Task: estimate the r²SCAN result for Sr2NbTiO6 [P4/mmm, No. 123].
Answer: density of electronic states g(E) within roughly 0.2 eV on either side of the Fermi level 0.195 states/eV per atom

Task: estimate the MACE-MPA-0 (machine-learned potential) result for BaCaTiO4 [I4mm, No. 107] (remark: without LO-TO splitting).
Answer: highest phonon wavenumber at q = 0 (without LO–TO splitting) 593 1/cm

Task: estimate the GW (G0W0 from PBE) result for Ga3AlAs4 [Amm2, No. 38].
Answer: calculated band gap 1.4 eV
Measurements on Ga0.75Al0.25As (alloy, F-43m) find a band gap of 1.81 eV (film, 300 K, direct, reflectivity).

Task: estimate the PET-OMat-S (machine-learned potential) result for PtPd2GaAl2 [Cmmm, No. 65].
Answer: lowest zone-centre optic mode frequency (negative when imaginary) 40.69 1/cm

Q: What does PBE0@PBE give for CdZn2O3 [Cm, No. 8] (+0.75% shear strain between [100] and [010])?
A: The calculated band gap is 2.5 eV.

Q: What does PET-OMat-S (machine-learned potential) give for Tl2ClBr [R-3m, No. 166] (remark: without LO-TO splitting)?
A: The highest phonon wavenumber at q = 0 (without LO–TO splitting) is 121 1/cm.

Q: What does SevenNet-l3i5 (machine-learned potential) give for MnCoPd3Fe3 [P-4m2, No. 115]?
A: The lowest zone-centre optic mode frequency (negative when imaginary) is 50.53 1/cm.

Task: estimate the GGA-PBE result for ZrTaWSi6 [P2, No. 3] (+1.5% uniaxial strain along [010], other dimensions held).
Answer: density of electronic states g(E) within roughly 0.2 eV on either side of the Fermi level 0.310 states/eV per atom